Au3Ag (R-3m), V_Au^0 center (site 1 of 4), 32-atom cell, Au-rich
functional: r²SCAN
energy of formation: 0.39 eV

Y2BiO2 (I4/mmm), C_i^0 center, under -0.75% of biaxial strain in the (001) plane (on the ordered crystal's own axes), 25-atom cell, from the pure elements
functional: PBEsol
energy of formation: 3.71 eV

InGa3Se3S (P3m1), V_Se^0 center (site 3 of 3), 32-atom cell, from the pure elements
functional: PBE+D3(BJ)
energy of formation: 2.93 eV

HgZnSe2 (R3m), neutral Hg-on-Zn antisite, 28-atom cell, from the pure elements
functional: rSCAN
remark: doubtful: it includes the strain energy of another functional's geometry
energy of formation: 1.07 eV

MgCdZnO3 (P3m1), neutral O vacancy (next to 3 Mg and 1 Zn), 36-atom cell, from the pure elements
functional: r2SCAN+D3(BJ)
remark: doubtful: it includes the strain energy of another functional's geometry
energy of formation: 5.69 eV

MgZn2O3 (P3m1), V_O^0 center (site 6 of 6), 36-atom cell, from the pure elements
functional: PBE+D3(BJ)
remark: doubtful: it includes the strain energy of another functional's geometry
energy of formation: 3.64 eV

ScAlGa6O12 (P1), neutral O vacancy (site 3 of 12), 40-atom cell, from the pure elements
functional: RPBE
remark: doubtful: it includes the strain energy of another functional's geometry
energy of formation: 3.35 eV

ScAlN2 (Pna2_1), V_Al^0 center, 32-atom cell, from the pure elements
functional: PBE
remark: doubtful: it includes the strain energy of another functional's geometry
energy of formation: 9.07 eV

InBTeF4 (F-43m), Te_In^0 center, 28-atom cell, from the pure elements
functional: PET-MAD-S 1.6 (machine-learned potential)
energy of formation: 1.20 eV

K2TaNbO6 (P4/mmm), K_i^0 center, 30-atom cell, from the pure elements
functional: PBE
energy of formation: 5.23 eV

HfGeZr2S8 (P-42m), V_S^0 center (3-fold site), 24-atom cell, from the pure elements
functional: PBE
energy of formation: 1.34 eV

silica (SiO2) (P1), V_O^0 center (site 4 of 8), 24-atom cell, O-rich
functional: LDA
remark: doubtful: it includes the strain energy of another functional's geometry
energy of formation: 6.06 eV

Cd2SSe (R-3m), neutral Cd interstitial, 28-atom cell, from the pure elements
functional: LDA
remark: doubtful: it includes the strain energy of another functional's geometry
energy of formation: 0.29 eV

stannite CuZn2InSe4, V_Cu^0 center, 32-atom cell, from the pure elements
functional: PBE
remark: doubtful: it includes the strain energy of another functional's geometry
energy of formation: 0.05 eV

Ga2AlN3 (P3m1), V_Ga^0 center (site 1 of 4), 48-atom cell, from the pure elements
functional: SevenNet-0+D3(BJ) (machine-learned potential)
energy of formation: 7.51 eV

Cd2AsPSe6, V_Cd^0 center (site 2 of 2) in a sheet, 30-atom cell, from the pure elements
functional: WC
remark: doubtful: it includes the strain energy of another functional's geometry
energy of formation: 2.70 eV

Ti3NbAl2C2 (P3m1), Nb_i^0 center, 32-atom cell, from the pure elements
functional: PBE
energy of formation: 3.79 eV

B2 ZrRu (Pm-3m), Ru_Zr^0 center, 32-atom cell, Zr-rich
functional: optB86b-vdW
remark: doubtful: it includes the strain energy of another functional's geometry
energy of formation: 4.19 eV

monoclinic lanthanum tantalate, V_O^0 center (site 4 of 4), 24-atom cell, from the pure elements
functional: SevenNet-l3i5+D3(BJ) (machine-learned potential)
energy of formation: 6.48 eV

IrNi3Si4 (Pm), Si_Ir^0 center, 32-atom cell, from the pure elements
functional: PBE
energy of formation: 2.99 eV

TiZr3SSe7 (P3m1), neutral Zr vacancy (site 2 of 3), 36-atom cell, from the pure elements
functional: LDA
remark: doubtful: it includes the strain energy of another functional's geometry
energy of formation: 7.46 eV

SnGeSi2O8 (Cmm2), Sn_Si^0 center (site 1 of 2), 24-atom cell, from the pure elements
functional: PBE
remark: doubtful: it includes the strain energy of another functional's geometry
energy of formation: 5.16 eV

WMoCuAl5 (Cmmm), V_Cu^0 center, under +1.5% of biaxial strain in the (110) plane (on the ordered crystal's own axes), 32-atom cell, from the pure elements
functional: PBE
energy of formation: 1.46 eV

Cd5Hg2SeTe6 (Imm2), Cd_i^0 center, 28-atom cell, from the pure elements
functional: PBE
energy of formation: 1.07 eV